Calculated properties

crystal & symmetry & case & experiment & method & remark & static relative permittivity \\
\hline
Mo₂S₃Se & P3m1, trigonal & +0.5% uniaxial strain along [11-20] & - & PBE+D3(BJ) & - & 13.5 \\
MgO & Fm3̄m, cubic & - & static permittivity 10 (NaCl type, at 1 MHz) & DFT (PBE) & - & 11.1 \\
MgCdSe2 & P3m1 & - & - & DFT-LDA & doubtful & 8.6 \\
Na₂PtO₂ & Immm, orthorhombic & +0.5% uniaxial strain along [001] & - & r2SCAN meta-GGA & - & 8.2 \\
Ba₂PCl & R3̄m, rhombohedral & +3% biaxial strain in the (10-10) plane, other dimensions held & - & DFT (PBEsol) & doubtful & 20.1 \\
CaMgAsI & Pmm2 & +3% biaxial strain in the (001) plane, other dimensions held & - & DFT (PBEsol) & doubtful & 9.6 \\
Al₂PAs & P3m1, trigonal & - & - & DFT (PBEsol) & - & 11.1 \\
alpha-cristobalite SiO₂ & P4₁2₁2, tetragonal & +1.2% biaxial strain in the (001) plane & unstrained SiO2 (cristobalite, P41212): static permittivity 3.81 (ceramic, microwave frequency) & DFT (PBEsol) & - & 4.0 \\
Ba₂ZrTiO₆ & Amm2, orthorhombic & - & - & DFT (PBE) & - & 46.4 \\
rock-salt AgCl & - & +2% biaxial strain in the (001) plane, other dimensions held & unstrained AgCl (rock salt, Fm-3m): static permittivity 11.5 & DFT-LDA & - & 13.4 \\
tetragonal PbTiO3 & P4mm & -0.8% biaxial strain in the (001) plane & unstrained PbTiO3 (P4mm): static permittivity 203 (eps33, constant stress, poled) & DFT (PBEsol) & - & 54.5 \\
GeSi5N8 & R-3m & +1.5% biaxial strain in the (0001) plane & - & DFT (PBEsol) & - & 13.8 \\
InAlO₃ & R32, rhombohedral & - & - & DFT (PBE) & - & 14.0 \\
CsAuTe & Pmma, orthorhombic & -2.4% biaxial strain in the (001) plane & - & DFT (PBEsol) & doubtful & 10.3 \\
rutile-type ZrO₂ & - & +2.4% biaxial strain in the (100) plane & ZrO2 (phase not stated): static permittivity 25 (gate dielectric) & DFT (PBE) & - & 52.6 \\
YLuO₃ & P3m1, trigonal & +2.4% uniaxial strain along [0001] & - & DFT (PBEsol) & - & 20.1 \\
InAl₂Sb₃ & Imm2, orthorhombic & - & - & DFT (PBEsol) & doubtful & 15.4 \\
Al4TeSe2S & P3m1 & - & - & PBE+D3(BJ) & - & 9.0 \\
HfO2 & P42/nmc & - & HfO2 (phase not stated): static permittivity 25 (bulk value) & DFT (PBEsol) & doubtful & 61.4 \\
Na₃LiS₄ & P6̄m2, hexagonal & - & - & DFT (PBEsol) & doubtful & 8.8 \\
Al2TeSe & R3m & - & - & PBE+D3(BJ) & doubtful & 9.5 \\
InAl₃Sb₄ & Pmm2, orthorhombic & -0.75% biaxial strain in the (100) plane & - & DFT (PBE) & doubtful & 15.9 \\
CaCN₂ & R3̄m, rhombohedral & - & - & DFT (PBEsol) & - & 8.1 \\
NaAgBr₂ & P4/mmm, tetragonal & - & - & DFT (PBEsol) & - & 11.4 \\